{"compound": "Ti2RuFe2IrZn2", "space_group": "P-4m2, No. 115", "method": "DFT (PBEsol)", "electronic DOS in a window of about ±0.4 eV centered on the Fermi energy [states/eV per atom]": 0.951, "spin polarization near the Fermi level [%]": -59.91, "max. atomic spin moment ms [μ_B]": 1.597}
{"compound": "TaPt2", "space_group": "Immm, No. 71", "system": "neutral interstitial H (H_i), 27-atom cell", "method": "DFT (PBEsol)", "electronic DOS in a window of about ±0.4 eV centered on the Fermi energy [states/eV per atom]": 0.483}
{"compound": "MgY2In9", "space_group": "P4/mmm", "system": "neutral Y vacancy, 24-atom cell", "method": "HSE06 hybrid DFT", "electronic DOS in a window of about ±0.4 eV centered on the Fermi energy [states/eV per atom]": 0.404}
{"compound": "Ba2Ag4InSn3", "space_group": "P-4m2, No. 115", "system": "neutral Sn monovacancy (VSn) (5-fold site), 30-atom cell", "method": "HSE06 hybrid DFT", "electronic DOS in a window of about ±0.4 eV centered on the Fermi energy [states/eV per atom]": 0.440}
{"compound": "Ba3ZrRu2O9", "space_group": "P63/mmc", "method": "rMS-RPBEl", "electronic DOS in a window of about ±0.4 eV centered on the Fermi energy [states/eV per atom]": 0.455}
{"compound": "ZrCuGeAs", "space_group": "P4/nmm, No. 129", "system": "Ag dopant on a Cu site (AgCu), 1 in 8", "method": "HSE06 hybrid DFT", "electronic DOS in a window of about ±0.4 eV centered on the Fermi energy [states/eV per atom]": 0.128}
{"compound": "AgPd7", "space_group": "C2/m, No. 12", "method": "r2SCAN meta-GGA", "electronic DOS in a window of about ±0.4 eV centered on the Fermi energy [states/eV per atom]": 1.468, "mixing enthalpy (reference states: Ag and Pd, both in space group P63/mmc) [meV per atom]": -20.40}
{"compound": "Y4Zn3Al", "space_group": "Pmmm, No. 47", "system": "neutral interstitial C (C_i), 32-atom cell", "method": "DFT-LDA", "electronic DOS in a window of about ±0.4 eV centered on the Fermi energy [states/eV per atom]": 0.805}
{"compound": "LaAuSi", "space_group": "P-6m2, No. 187", "system": "Sr dopant on a La site (SrLa), 1 in 8", "method": "vdW-DF-cx", "electronic DOS in a window of about ±0.4 eV centered on the Fermi energy [states/eV per atom]": 0.656}
{"compound": "Ir12Cu12Al23Ga", "space_group": "Cmm2, No. 35", "method": "DFT-LDA", "electronic DOS in a window of about ±0.4 eV centered on the Fermi energy [states/eV per atom]": 0.099}
{"compound": "LaAg2Al3", "space_group": "P6/mmm", "system": "neutral Al interstitial, 36-atom cell", "method": "TM", "electronic DOS in a window of about ±0.4 eV centered on the Fermi energy [states/eV per atom]": 0.359}
{"compound": "Hf4TiCN4", "space_group": "I4/m, No. 87", "system": "neutral N monovacancy (VN), 30-atom cell", "method": "HSEsol", "electronic DOS in a window of about ±0.4 eV centered on the Fermi energy [states/eV per atom]": 0.279}